DFT results

Task: estimate the DD-PBE0 on HSE06 geometries result for N on Si's site in diamond cubic Si [Fd-3m] (charge 0, spin 1/2, about C3v symmetry, nucleus: Si with 4 Si at 2.35 Å, 3.73 Å from the atom with the most spin, mean of 3 alike).
Answer: net spin on the atom (in its Voronoi cell) 0.035 electrons